First-principles data

According to r2SCAN+U+rVV10, CuOsBr₆ [C2/m, #12] has a Curie Weiss temperature of -143 K. According to r²SCAN, Rh₂AuZn₉ [P4/mmm, #123] has an energy of formation of -0.3 eV per atom. According to r²SCAN, Sc₃Zr₃PdTe₂ [P-62m, #189] has a states at the Fermi level per eV per atom of its element (Sc 3d) of 0.79, a states at the Fermi level per eV per atom of its element (Zr 4d) of 0.99, a states at the Fermi level per eV per atom of its element (Pd 4d) of 0.15, a states at the Fermi level per eV per atom of its element (Te 5s) of 0.004 and a states at the Fermi level per eV per atom of its element (Te 5p) of 0.068. According to r²SCAN, Sr₂Ag₃Ga [Pmm2, #25] has a volume of 26 Å³ per atom. At the r²SCAN level, BaAuZn [Immm, #71] shows a unscreened plasma energy of free electrons of 4.25 eV, a least unscreened plasma energy over polarisations of 3.47 eV, a lowest plasmon of 7.56 eV, a plasmonic quality −ε1/ε2 at 633 nm of 0.74, a sunlight absorbed by an opaque piece of 36 % and a daylight through a 10 nm film of 42 %. According to r²SCAN, NdFe₄Sb₁₂ skutterudite has a largest spin moment within a sphere without 4f moments of 1.24 μB and a best other order less best altermagnet of -17 meV per magnetic atom. At the r²SCAN level, Nb₆PdAu [Pm-3, #200] shows a states at the Fermi level per eV per atom of its element (Nb 4d) of 1.59, a states at the Fermi level per eV per atom of its element (Pd 4d) of 0.56 and a states at the Fermi level per eV per atom of its element (Au 5d) of 0.27. At the r²SCAN level, TaNi6Zn [P-6m2] shows an interband ε2 (0.5 eV) of 74, an interband ε2 (0.75 eV) of 72, an interband ε2 (1 eV) of 62, an interband ε2 (1.25 eV) of 44, an interband ε2 (1.5 eV) of 35 and an interband ε2 (2 eV) of 31. At the r2SCAN shifted to the HSE06 gap level, AuIn2S3Cl [R-3m] shows a refractive index at 589 nm (across c) of 2.92 and a refractive index at 589 nm (along c) of 2.63. At the r²SCAN level, KLuZnS3 [Cmcm] shows an energy above hull of 28 meV/atom, a cohesive energy of 4.31 eV/atom and a density of 4.36 g/cm³. According to r²SCAN, LaYGa₆ [P-6m2, #187] has a permittivity at 633 nm (ε1) of -13 and a permittivity at 633 nm (ε2) of 35. According to r²SCAN, nickel titanium (TiNi) [Pnma, #62] has a unscreened plasma energy of free electrons of 2.22 eV, a least unscreened plasma energy over polarisations of 1.92 eV, a lowest plasmon of 16.07 eV, a sunlight absorbed by an opaque piece of 42 %, a daylight through a 10 nm film of 20 % and a width of hyperbolic range of 0.00 eV.